With PET-OMAD-S (machine-learned potential), we obtain for Ca2Pt2Cd (space group Immm) a volume of 22 Å^3/atom.
With DFT-PBEsol, we obtain for Ir3Ni2 (space group R-3m, no. 166) (remark: doubtful: two programs disagree under PBEsol) a magnetization M of 0.1 Bohr magnetons per atom.
With revTPSS, we obtain for ordered Zr0.5Ti0.5Ir3 (space group Fm-3m, no. 225) ((1+1) SL) (remark: doubtful: it includes the strain energy of another functional's geometry) a formation enthalpy of -0.7 eV per atom.
With DFT-r2SCAN, we obtain for Ni2AlSi2 (space group P-3m1) a volume of 13 Å^3/atom.
With DFT (LDA), we obtain for Li2CaPH (space group Cmcm, no. 63) (remark: doubtful: it includes the strain energy of another functional's geometry) a formation enthalpy of -0.9 eV per atom.
With DFT-PBEsol, we obtain for Ti2TaNbBi2 (space group P4mm) (1 + 1 superlattice) a Hill-averaged shear modulus GH of 71.68 GPa, an E_Hill of 182.2 GPa, a highest Γ-point phonon frequency of the simulation cell of 263.4 cm^-1, an isotropic Poisson ratio (VRH) of 0.271, a polycrystalline longitudinal elastic wave velocity vl of 4.489 km s⁻¹ and a shear sound speed (polycrystalline) of 2.516 km s⁻¹.
With DFT (LDA), we obtain for CrFeSi2 (space group Fm-3m, no. 225) (remark: doubtful) a formation enthalpy of -0.3 eV per atom.
Calculations on InGaAsSb (space group P2221) with DFT-r2SCAN yield a D_calc of 5.513 g/cm3, an average nearest-neighbor distance ⟨dNN⟩ of 2.591 Å, a cell length a of 6.118 Å, a lattice parameter b of 6.159 Å, a c-axis lattice parameter of 6.095 Å and an avg. distance from As to its 4 NNs of 2.594 Å.
With DFT-r2SCAN, we obtain for CaMnO2 (space group Pmmn, no. 59) ((2+2) SL) a theoretical bandgap energy of 1.4 eV.
With HSE12s, we obtain for AgAuIn4 (space group P-3m1, no. 164) ((4+4) SL) (remark: doubtful: differences from other cells or methods may come from unequal k-meshes, smearings or other settings) a mean density of states in a window of roughly ±0.4 eV centred on EF of 0.305 states/eV per atom.
Calculations on DyCuOSe (space group P4/nmm, no. 129) with DFT-HSE06 (remark: doubtful) yield a theoretical bandgap energy of 2.5 eV.
With HSE06+BSE, we obtain for Be8CoIrAl2 (space group P-4m2, no. 115) ((2+2) SL) a median photon energy hν for optical transitions of 2.734 eV.
With DFT-r2SCAN, we obtain for Pb3SeSI2 (space group P2/m, no. 10) ((2+2) SL) a formation enthalpy of -0.8 eV per atom.
With DFT-r2SCAN, we obtain for Mn2Fe4SnSi (space group P4/nmm) (2 + 2 superlattice) (remark: doubtful: it includes the strain energy of another functional's geometry) a formation enthalpy of 0.1 eV per atom.
With DFT-PBEsol, we obtain for L12 Pd3Sn (space group Pm-3m, no. 221) a theoretical bandgap energy of 0.0 eV.
With PET-MAD-S 1.6 (machine-learned potential), we obtain for ordered Al0.5Ga0.5N (space group P3m1, no. 156) ((1+1) SL) a Hill-averaged shear modulus GH of 118.0 GPa, an E_Hill of 294.5 GPa, an isotropic Poisson ratio (VRH) of 0.248, a Vickers hardness HV from an empirical formula of 17.81 GPa, a polycrystalline longitudinal elastic wave velocity vl of 8.612 km s⁻¹ and a shear sound speed (polycrystalline) of 4.984 km s⁻¹.